Simulation summary

monoclinic LiAgO₂ in C2/m | r2SCAN meta-GGA | formation energy from the elements -0.85 eV/atom
tetragonal BaLa₂S₄ in I4̄2d | r2SCAN meta-GGA | formation energy from the elements -2.50 eV/atom